Mo(CH2CHCH2)Cp(CO)2 adsorbed on Mo(110) by detailed balance with unit sticking on RPBE//rev-vdW-DF2 (remark: the same calculation in rev-vdW-DF2 missed its lab check on binding energies) -> log10 of the desorption rate constant in s⁻¹ at 200 °C -5.5, log10 of the desorption rate constant in s⁻¹ at 300 °C -1.0, log10 of the desorption rate constant in s⁻¹ at 400 °C 2.2